| Compound | Space group | Case | Method | Remark | Result |
|---|---|---|---|---|---|
| ordered Ge<sub>1.5</sub>Si<sub>1.5</sub>N<sub>4</sub> | R-3m, rhombohedral | N-site S (SN) (next to 3 Ge and 1 Si), 1 of 16 replaced | revPBE+D3(BJ) | doubtful: it includes the strain energy of another functional's geometry | ΔE<sub>sub</sub> 3.51 eV |
| Ag<sub>3</sub>Al<sub>4</sub> | C2/m, monoclinic | - | PBEsol | - | DOS within ~0.2 eV of E<sub>F</sub> 0.304 states/eV per atom |
| Pb<sub>5</sub>S<sub>2</sub>Se<sub>2</sub>Te(11-20) | R-3m, rhombohedral | slab thickness = 8.6 Å | PBE | - | E<sub>vac</sub> − E<sub>VBM</sub> 4.65 eV |
| IrPtSi<sub>2</sub> | Pmn2<sub>1</sub>, orthorhombic | - | rev-vdW-DF2 | - | formation enthalpy -0.64 eV atom⁻¹ |